With RPBE on r2SCAN geometries, we obtain for dissolved Pd in NbSi2 [P6222] (rich limits set by the pure elements or spontaneous vacancies, ignoring other compounds) (remark: the same calculation in r2SCAN missed its lab check; this route is in doubt) an equilibrium activation energy of diffusion by Nb vacancies, from its most stable site (Nb-rich) of 9.52 eV and an equilibrium activation energy of diffusion by Nb vacancies, from its most stable site (Si-rich) of 6.32 eV.
With optB86b-vdW on r2SCAN geometries, we obtain for Mo impurity in Nb4N3 [I4/mmm, tetragonal] (chemical-potential range limited by precipitation of the pure elements or by vacancies forming spontaneously, without other compounds as competing phases) (remark: the same calculation in r2SCAN missed its lab check) an equilibrium activation energy of diffusion by Nb vacancies, from its most stable site (Nb-rich) of 5.50 eV and an equilibrium activation energy of diffusion by Nb vacancies, from its most stable site (N-rich) of 3.49 eV.